First-principles data

- an O vacancy with added N near the interface of amorphous Al2O3 on amorphous InGaZnO4, 0.6 Å into the amorphous Al2O3 from interface 1: HSE (remark: one site in one model; a lower structure may be missing; the passivant doesn't stay bonded at the defect; includes a wider rearrangement of the stack; an unsure charge correction; its depth differs with its charge; not checked against measurements) energy required to remove the N atom to a free atom, with the Fermi level at the VBM of amorphous InGaZnO<sub>4</sub> 7.53 eV, E<sub>b</sub>(N) at E<sub>F</sub> = midgap of a-InGaZnO<sub>4</sub> (vs. free N atom, E<sub>b</sub> > 0 means bound) 3.60 eV
- N-decorated V_O near the interface between the (100) face of orthorhombic Hf<sub>0.5</sub>Zr<sub>0.5</sub>O<sub>2</sub> and amorphous Al<sub>2</sub>O<sub>3</sub>, 0.7 Å into the a-Al<sub>2</sub>O<sub>3</sub> from interface 1: HSE (remark: one site in one model; the defect moves or rebonds away from this site; includes a wider rearrangement of the stack; not checked against measurements) energy gain on capture of a free N atom (positive if bound) without change of the charge state +1 3.98 eV